Calculated properties

crystal	space group	system	functional	ionization energy [eV]
TlIn4I5	Immm	(100) face, 4.8 Å thin film	WC	5.17
Ba2HfO4	I4/mmm	(001) surface, 20.0 Å film	r2SCAN+D3(BJ)	3.84